DFT results

At the r2SCAN + Landauer transport level, Al at the Σ3 (112)[1-10] symmetric tilt grain boundary in fcc Rh (substituting for Rh, 1.41 solute atoms per nm²) (remark: this method missed its lab check on pure metals' clean boundaries; may not be converged) shows an additional specific resistance due to the solute of 0.064 fΩ m², a specific resistance (resistance × area) of 0.431 fΩ m², a ⟨R⟩, average electron reflection probability of 49.9 % and an area-normalized Landauer conductance of 1.158 ×10¹⁵ S/m². At the HSE06-D3(BJ)//r2SCAN+rVV10 level, the etch step (*Si)SiBr3 → *SiBr + SiBr2(g) (SiBr2 leaving; once the site has reacted with 2 HBr) on (100) silicon with a 2×1 dimer reconstruction and every dimer atom singly H-terminated (simulation cell of 1.18 nm²) (remark: its k-points omit Γ, so the gap may be too wide; may include the relief of strain in an etched pit) shows a calculated band gap E_g of the thin slab after reaction (surface states included, any gas-phase product removed) of 2.29 eV, an E_HOMO − E_vac of the slab (after the step, any gaseous product desorbed) of -5.67 eV and a position of the slab's lowest empty electronic level after the step and loss of any gaseous product (vacuum level set to zero) of -3.38 eV.